DFT results

TASK gives C-site B complexed with H in the vicinity of the interface between SiO₂ and basal-plane 4H-SiC (3.8 Å into the 4H-SiC from its (0001) silicon-face interface with SiO₂ (interface 1)) (remark: one site in one model; shallow levels aren't counted; the passivant doesn't stay bonded at the defect) a stable charge with the Fermi level at the VBM of 4H-SiC of 0.00 e and a stable charge with the Fermi level at the CBM of 4H-SiC of -2 e. TASK gives interstitial C near the interface of Al2O3 on 4H-SiC(0001) (2.8 Å into the amorphous Al2O3 from interface 1, the Si face, (0001), of 4H-SiC against Al2O3, bonded to 1 Al + 2 O at charge +2, bonded to 2 Al + 1 H + 1 O at charge -2) (remark: one site in one model; shallow levels aren't counted; its rebonding leaves an atom further out short of a bond; the defect moves or rebonds away from this site; its depth differs with its charge) a stable charge with the Fermi level at the VBM of 4H-SiC of 2 e and a stable charge with the Fermi level at the CBM of 4H-SiC of -2 e.